Within HSE, neutral antisite copper on the gold sublattice in AuCu<sub>3</sub> (space group P6<sub>3</sub>/mmc, hexagonal) (Au-rich environment, 24 atoms per supercell) (remark: doubtful: it includes the strain energy of another functional's geometry) is found to have an E<sub>form</sub> of 0.3 eV.